clean monoclinic HfO2(001) slab, O atom (bonded to H and C, and to Hf of the surface; donating an H bond to O) of intact adsorbed acetylacetone (enol), surface coverage 0.95 nm⁻² | r2SCAN+rVV10 (remark: the surface is metastable, as it has a lower form; at best metastable, as a reacted form is lower; a bond of the surface opens) | r(O-H) 0.98 Å | r(O-C) 1.47 Å | adsorbate–surface O–Hf bond length 2.31 Å | H···O hydrogen-bond length (as donor) 1.73 Å | height z (z = 0 at the top heavy atom of the adsorbate-free surface) 0.9 Å
amorphous SiO2 with 4.1×10¹⁴ OH/cm², HfCl4 adsorbed on a full inhibitor layer of benzotriazole (bound by benzotriazole + OH* → C6H4N3* + H2O; 2.1 per nm²), less one molecule per cell,, simulation cell cross-section 1.45 nm² | r2SCAN+rVV10 (remark: not checked against measurements; one patch of a glass that a learned potential made; the reference layer relaxed to a lower form; the slab has a lower form) | molecular adsorption energy (negative if bound) -1.45 eV
Si(001)-(2×1) with no spectator adsorbates around the reaction site, reaction CH3* → CH2* + H* (decomposition of an adsorbed fragment; the group's H moves to a surface Si atom that is two bonds from its site, and its C atom bonds to a surface Si atom that is bonded to its site) at the two atoms of one dimer (Si-CH3 and Si-H), periodic surface cell, 2.36 nm² | RPBE//r2SCAN+rVV10 (remark: r2SCAN+rVV10 missed its lab check on barriers; a bare dimer is flat rather than buckled in some state; a state with two lone dangling bonds may have a lower, spin-polarized form) | Ea 2.16 eV | activation energy of the reverse reaction 1.46 eV
YAG (YAG), substitutional C on the Y site (CY), each chemical potential set to the energy per atom of the pure element | rev-vdW-DF2 with HSE06 band edges (remark: not checked against measurements) | formation energy (EF = Eg/2) 11.67 eV | stable charge state q at midgap EF 1 e